Computed values

With r²SCAN, we obtain for an extra Mg atom in amorphous ZrSiO4 (charge +2, mean over cells' lowest sites) (remark: this method missed its lab check; a learned potential made the glass) a distance between Mg and the closest atom of 1.94 Å.